Simulation summary

| Formula | Space group | Theory | Result | expt. |
|---|---|---|---|---|
| NaSb2 | C2/m | HSE | theoretical direct band gap 0.68 eV; theoretical band gap with SOC 0.27 eV; theoretical E_g^dir (with SOC) 0.63 eV | - |
| RaPdTeO₆ | P312 | HSE | theoretical direct band gap 3.28 eV; theoretical band gap with SOC 3.21 eV; theoretical E_g^dir (with SOC) 3.21 eV | - |
| Li₂PbSiS₄ | I4̄2m | HSE | theoretical direct band gap 3.10 eV; theoretical band gap with SOC 2.14 eV; theoretical E_g^dir (with SOC) 2.21 eV | band gap 2.51 eV (tetragonal) |
| CrTaS₄ | P2/m | HSE | theoretical direct band gap 0.22 eV | - |
| BaMn₃Fe₃O₁₁ | Cmcm | r2SCAN+U | theoretical direct band gap 0.94 eV | - |
| C₂H₆ONCl | P2₁/m | HSE | theoretical direct band gap 5.92 eV; theoretical band gap with SOC 5.75 eV | - |
| Ca₄Bi₂Te | I4̄2d | HSE | theoretical direct band gap 1.74 eV; theoretical band gap with SOC 1.19 eV; theoretical E_g^dir (with SOC) 1.23 eV | - |
| Ba2GdTaO6 | C2/m | HSE | theoretical direct band gap 5.01 eV; theoretical band gap with SOC 4.90 eV | - |
| CsAc2(IO6)(O2) | P2/m | HSE | theoretical direct band gap 4.02 eV; theoretical band gap with SOC 3.62 eV; theoretical E_g^dir (with SOC) 4.02 eV | - |
| Ag2Mg2TeO6 | C2/m | GW (G₀W₀@r2SCAN) | theoretical direct band gap 3.40 eV; QP renormalization factor Z_VBM 0.77; quasiparticle renormalization factor Z at the CBM 0.81; theoretical band gap with SOC 3.18 eV; theoretical E_g^dir (with SOC) 3.38 eV | - |
| KSrTiF₆ | Imma | HSE | theoretical direct band gap 3.26 eV | - |
| Cs₂Sn(PO₄)₂ | P3̄ | HSE | theoretical direct band gap 5.75 eV; theoretical band gap with SOC 5.73 eV; theoretical E_g^dir (with SOC) 5.73 eV | - |
| Cs₂NaFe(CN)₆ | P2₁/c | HSE | theoretical direct band gap 3.11 eV | - |
| Au₃O₂(CO₃)₂ | P2₁/c | HSE | theoretical direct band gap 1.12 eV; theoretical band gap with SOC 1.06 eV | - |
| TlOs(PO₄)₂ | P3̄ | HSE | theoretical direct band gap 2.33 eV | - |
| CaAgSb | P63/mmc | HSE | theoretical direct band gap 0.82 eV; theoretical band gap with SOC 0.00 eV | - |